## low-density a-InGaZnO₄ (ρ = 5.24 g/cm³), O atom (bonded to 1 In, 1 Ga and 1 Zn; 2.95 Å from the defect) at interstitial H (charge -1; as H on metal; nearest metals Ga at 1.5 Å, Zn at 2.7 Å, Ga at 2.8 Å, Ga at 3.0 Å and In at 3.0 Å)
DFT-r2SCAN results
remark: not checked against measurements; a learned potential made the glass; usually not the lowest form at this charge; without the cell's charged background, about 0.2 eV higher per unit of positive charge; with the core hole its sign may differ
initial-state oxygen 1s core-electron binding energy minus its mean value in the film without defects: -0.26 eV
initial-state O 1s core-level binding energy shift relative to the same atom in the defect-free structure: 0.55 eV